Simulation summary

PtTe (R-3m) by r2SCAN+rVV10 => volumetric mass density 11.26 g cm⁻³, decomposition energy (negative if stable) 154 meV/atom, atomisation energy per atom 4.53 eV atom⁻¹, D(EF) 0.49 per eV per atom
SrCuSF (P4/nmm), temperature: 300 by Boltzmann equation in PET-MAD, on a structure that the potential relaxed and DFT didn't => phonon ⟨Γ/ω⟩ at 300 K (MLIP, BTE) 10.3 %